| Crystal | Case | Theory | Remark | Result |
|---|---|---|---|---|
| free pair of neutral germanium and yttrium atoms | lowest electronic state found, relative to the separate atoms | scalar-relativistic MP2 | not checked against measurements | interaction energy (0.4 Å apart) 3759.8 eV; interaction energy (0.45 Å apart) 2681.0 eV; interaction energy (0.5 Å apart) 1977.8 eV; interaction energy (0.6 Å apart) 1088.6 eV; interaction energy (0.7 Å apart) 605.9 eV; interaction energy (0.8 Å apart) 361.8 eV |
| free pair of neutral germanium and bismuth atoms | lowest electronic state found, relative to the separate atoms | scalar-relativistic r²SCAN | not checked against measurements; lacks spin-orbit coupling, which matters here | interaction energy (1.8 Å apart) 4.332 eV; interaction energy (2 Å apart) -0.113 eV; interaction energy (2.2 Å apart) -1.813 eV |
| an isolated pair of neutral Si and Nb atoms | lowest electronic state found, relative to the separate atoms | scalar-relativistic LDA | not checked against measurements | interaction energy (1.8 Å apart) -1.310 eV; interaction energy (2 Å apart) -3.339 eV |
| free pair of neutral copper and silver atoms | lowest electronic state found, relative to the separate atoms | scalar-relativistic r²SCAN | not checked against measurements | interaction energy (0.3 Å apart) 8565.3 eV; interaction energy (0.35 Å apart) 5752.0 eV; interaction energy (0.4 Å apart) 3994.1 eV; interaction energy (0.45 Å apart) 2877.0 eV; interaction energy (0.5 Å apart) 2082.9 eV; interaction energy (0.6 Å apart) 1086.3 eV |
| free pair of neutral titanium and ruthenium atoms | lowest electronic state found, relative to the separate atoms | scalar-relativistic LDA | not checked against measurements | interaction energy (0.25 Å apart) 9953.4 eV; interaction energy (0.3 Å apart) 6614.4 eV; interaction energy (0.35 Å apart) 4421.4 eV; interaction energy (0.4 Å apart) 3077.0 eV; interaction energy (0.45 Å apart) 2210.3 eV; interaction energy (0.5 Å apart) 1623.3 eV |
| free pair of neutral boron and molybdenum atoms | lowest electronic state found, relative to the separate atoms | scalar-relativistic CCSD(T) | not checked against measurements | interaction energy (1.5 Å apart) -0.318 eV; interaction energy (1.6 Å apart) -1.336 eV |
| an isolated pair of neutral Fe atoms | lowest electronic state found, relative to the separate atoms | scalar-relativistic r²SCAN | not checked against measurements | interaction energy (0.25 Å apart) 7369.0 eV; interaction energy (0.3 Å apart) 4737.1 eV; interaction energy (0.35 Å apart) 3215.8 eV; interaction energy (0.4 Å apart) 2280.4 eV; interaction energy (0.45 Å apart) 1595.4 eV; interaction energy (0.5 Å apart) 1107.8 eV |
| free pair of neutral aluminum and mercury atoms | lowest electronic state found, relative to the separate atoms | scalar-relativistic r²SCAN | not checked against measurements | interaction energy (2 Å apart) 1.521 eV; interaction energy (2.2 Å apart) 0.268 eV; interaction energy (2.4 Å apart) -0.236 eV; interaction energy (2.6 Å apart) -0.390 eV |